Calculated properties

Formula	Space group	Theory	Result
BaMg2Zn	Cmcm	r²SCAN	ρλ figure of merit along the worst transport axis 27.1 ×10⁻¹⁶ Ω m²
C13H10N2O6	P-1	r²SCAN+rVV10	volume per atom 9 Å3/atom
ScNiSi2	Immm	r²SCAN	3d orbital population per Sc atom (occupied states) 2.0; centre of gravity of the occupied Sc 3d states with respect to the Fermi energy -2.52 eV; 3d orbital population per Ni atom (occupied states) 8.9; centre of gravity of the occupied Ni 3d states with respect to the Fermi energy -3.02 eV; 3p orbital population per Si atom (occupied states) 3.0; centre of gravity of the occupied Si 3p states with respect to the Fermi energy -4.00 eV
TlCdScF6	Imma	HSE06	calculated electronic band gap 6.2 eV
NiRh3Ga4	Fmmm	r²SCAN	principal EFG component Vzz at the Ni site -1.37 ×10²¹ V/m²; EFG asymmetry parameter η at the Ni site 0.96; Ni NQCC (absolute value) 5.36 MHz; highest Ni NQR frequency 3.07 MHz; principal EFG component Vzz at the Ga site -2.03 ×10²¹ V/m²; EFG asymmetry parameter η at the Ga site 0.04
Na5SrTaP4	Cc	r²SCAN	mh* (4° from c*) 3.3 m_0; hole mass along the b-axis 6.2 m_0; hole band mass in a direction inclined at 4° to [100] 12 m_0
Pd2Au7	P-31m	r²SCAN	modulus of rigidity 29.0 GPa; Young's modulus of elasticity 82.2 GPa; Poisson's coefficient ν 0.42; mass per unit volume 17.4 g cm⁻³; K 161 GPa; universal anisotropy index (5G_V/GR + KV/KR − 6) 0.98
Ni15Te12O34Cl10	P-1	r²SCAN+U	Curie–Weiss temperature -31 K